Simulation summary

We ran TASK on oxygen vacancy near the a-La2O3/a-SiO2 interface (within a-SiO2, 1.6 Å beyond interface 1, first shell of 2 Si) (remark: one site in one model; a metastable level in HSE06; a nearby site is lower; a lower state of another sort isn't counted; the same calculation in HSE06 missed its lab check) and found that its (+1/0) charge transition level above the VBM of amorphous La2O3 is 0.32 eV.

When an O atom (bonded to 3 In and 1 Ga; 2.75 Å from the defect) at interstitial H (charge -1; as H on metal; nearest metals In at 1.8 Å, Zn at 1.9 Å, Ga at 2.7 Å, Zn at 2.8 Å and In at 3.6 Å) in a-In–Ga–Zn–O with cation ratio In:Ga:Zn = 2:1:2 is calculated with r²SCAN (remark: such values missed their lab check; a learned potential made the glass; usually not the lowest form at this charge; includes a lasting rearrangement of the glass), the ¹⁷O NMR quadrupolar coupling parameter C_Q is 3.45 MHz and the quadrupole asymmetry parameter η is 0.71.

When RuO4 on clean monoclinic HfO2(001) (adsorbed without dissociation, 0.95/nm²) is calculated with r²SCAN+rVV10 (remark: not checked against measurements; the surface is metastable, as it has a lower form; a bond of the surface opens), the energy of adsorption, negative when adsorption is favorable is -3.09 eV.

When the reaction Ir(Me-amd)(CO)2* → Ir(CO)2* + Me-amd* on Ir(111) precovered with 1.9 Me-amd per nm² (1.61 nm² cell, Me-amd: N,N'-dimethylacetamidinate) is calculated with RPBE//rev-vdW-DF2 (remark: DFT didn't follow the whole path; the top lies below the separated reactants or products), the saddle-point energy with respect to the gaseous reactant is 0.29 eV and the ΔΔE_TS (covered − clean, each vs. gas phase) is 0.94 eV.

When ZnO (P63mc) with Re on 2.78% of the Zn sites (1.2×10²¹ cm⁻³) (periodic array of neutral dopants, at the undoped r2SCAN lattice, site symmetry 1, no spin-orbit coupling) is calculated with HSE06 on r²SCAN geometries (remark: not checked against measurements; another form is close in energy, and other methods may prefer it), the calculated average energy above EV of the second-lowest majority-spin defect band in the gap is 1.30 eV, the calculated lower edge of the second-lowest majority-spin in-gap impurity band relative to the valence band maximum is 1.14 eV, the calculated top of the second-lowest majority-spin impurity band in the gap above the valence band edge is 1.40 eV, the occupation of the second-lowest majority-spin in-gap impurity band is 100 %, the share on Re of the second-lowest majority-spin impurity band in the gap is 59 % and the share of the second-lowest majority-spin intragap impurity band carried by the host atoms adjacent to the Re dopant is 24 %.

When gaseous Nb(OH)2 (name: dihydroxoniobium) is calculated with binary-encounter-Bethe (BEB) theory on G0W0 levels//ωB97X-D3(BJ) (remark: not checked against measurements), the maximum total electron-impact ionization cross section is 10.5 Å² and the electron energy at the ionization cross section maximum is 74 eV.

When a C atom (in C12H29N3Ta; bonded to N and 3 C) of the adsorbed product of the step O-H* + Ta(NtBu)(NEt2)3 → O-Ta(NtBu)(NEt2)2* + HNEt2 on non-crystalline InGaZnO4 carrying 6.9 OH per nm² of surface (adsorbed at a surface density of 0.86 × 10¹⁴ per cm²) is calculated with r²SCAN ΔSCF on r²SCAN+rVV10 geometries (remark: not checked against measurements; one small patch, and a learned potential made the glass; the surface is metastable, as it has a lower form; the product may have lower forms), the core-level C 1s binding-energy shift (relative to C bonded to N and 3 C in gaseous Ta(NtBu)(NEt2)3) is -0.50 eV, the initial-state part of the C 1s shift (relative to C bonded to N and 3 C in gaseous Ta(NtBu)(NEt2)3) is 0.22 eV and the final-state (screening) part of the C 1s shift (relative to C bonded to N and 3 C in gaseous Ta(NtBu)(NEt2)3) is -0.72 eV.

We ran r²SCAN+rVV10 on the etch step (*Ge)(*GeH)2GeH + N2O(g) → (*GeH)2GeH-O-*Ge + N2(g) (N2O inserting O into the Ge-Ge back bond) on (110) surface of germanium with every outermost atom terminated by a single hydrogen atom (computational cell spanning 1.36 nm² in the surface plane) (remark: its k-points omit Γ, so the gap may be too wide) and found that its position of the slab's lowest empty electronic level after the step and loss of any gaseous product (vacuum level set to zero) is -2.84 eV.

We ran RPBE//r²SCAN+rVV10 on the etch step *RuF3 + *F → RuF4(g) (the Ru is an adatom, and takes F from the terrace) on Ru(10-10) whose terrace holds 1.1 F atoms per nm² (simulation cell with a 0.92 nm² cross-section parallel to the surface) (remark: not checked against measurements; its electronic state is in doubt; r2SCAN+rVV10's magnetism here may be an artefact; the open-shell product is less sure) and found that its desorption energy of the product molecule is 3.74 eV and its energy to desorb the gaseous product from its lowest-energy adsorbed form found is 3.87 eV.

When diffusion of the Si self-interstitial along the coincidence interface of tetragonal MoSi2(110) with N-terminated wurtzite AlN(000-1) (4:9 heterointerface supercell, azimuthal angle 0.1°, misfit strain of -2.8% and -3.1% accommodated in AlN) is calculated with RPBE (remark: the same calculation in r2SCAN missed its lab check; an idealized interface), the segregation energy referenced to the identical defect in bulk MoSi2 (negative values favor segregation) is -4.61 eV.

When CdTe (F-43m) with Li on 3.12% of the Cd sites (4.5×10²⁰ cm⁻³) (periodic array of neutral dopants, at the undoped r2SCAN+rVV10 lattice, no spin-orbit coupling) is calculated with LAK on r²SCAN geometries (remark: not checked against measurements), the hole–dopant coupling strength (RMS matrix element × cell volume, Δk = 0.48 Å⁻¹, 0.18 eV from the VBM) is 18 eV Å³.

When Cl substituted at Sc sites of the Al3Sc(111)/wurtzite AlN(000-1) coincidence interface, N-terminated on the AlN side (solute coverage 1 atom per 1.16 nm², 4:13 coincidence cell, 13.9° rotation, AlN strained 3.2% and 3.2%) is calculated with PBEsol (remark: the same calculation in r2SCAN missed its lab check; an idealized interface, with no sites tried inside the AlN; a lower, rearranged form isn't counted; the conductor would break within itself first; the fracture surfaces are metastable), the ΔW_sep per solute atom (Rice-Wang), solute on the Al3Sc fracture surface, negative for embrittlement is -1.31 eV.

We ran r²SCAN+rVV10 on an S vacancy with 2 F atoms added near the interface between amorphous Al2O3 and monolayer MoS2 (1.5 Å from interface 1 in monolayer MoS2) (remark: one site in one model; includes a wider rearrangement of the stack; its depth differs with its charge; not checked against measurements) and found that its binding energy (positive if bound) relative to 2 separate atoms of interstitial F 1.8 Å into the amorphous Al2O3 (Fermi level at the VBM of monolayer MoS2) is 2.62 eV and its binding energy (positive if bound) relative to 2 separate atoms of interstitial F 1.8 Å into the amorphous Al2O3 (Fermi level at mid-gap of monolayer MoS2) is 1.25 eV.

When the F⁻-induced scission of the Sc–O bond of Sc(OH)2(H2O)-OSi(OH)3 (a model cluster for Sc silicate) in water (3 extra explicit H2O, [etchant] = 1 M, incoming ligand coordinates to the metal first) is calculated with r²SCAN-D4/SMD//B3LYP-D4 (remark: this method missed its lab check; includes the metal's uptake of water; the metal may hold too few waters; forms with a further bridge, which can be much lower, were left out), the Gibbs free energy of association of the separated reactants into the reactant complex at 25 °C is -50.0 kJ/mol, the ΔG of TS1 for Sc-F bond formation at 25 °C with respect to the separate reactants is -24.9 kJ/mol, the free energy of intermediate 1 (bond not yet cleaved, new ligand other than water bound to the metal) at 25 °C with respect to the separated reactants is -68.9 kJ/mol, the relative Gibbs energy of TS2 (2 H transfers, 25 °C, separated reactants = 0) is -50.0 kJ/mol, the G(INT2) − G(separated reactants) at 25 °C (bond intact, new non-aqua ligand on the metal) is -46.1 kJ/mol and the Gibbs free energy of TS3 (Sc-O bond cleavage) relative to the separated reactants at 25 °C is -31.0 kJ/mol.

When W diffusing interstitially in Nb2N (#162) is calculated with HSE06 on r²SCAN geometries (remark: not checked against measurements; a lower path may be missing; a hybrid on so coarse a k-mesh is unreliable in a metal), the migration barrier within the (001) plane is 2.37 eV.

When one Br atom on freestanding h-BN monolayer with a 4-atom nanopore (one N and its 3 nearest neighbours missing) is calculated with HSE06-D3(BJ) on r²SCAN+rVV10 geometries (remark: barely checked against measurements; bonds of the sheet break open), the formation energy at the deepest site with ½ Br2 as reference is -2.11 eV and the ΔE_trap at the deepest site (relative to a pristine-sheet adatom, negative if trapped) is -2.84 eV.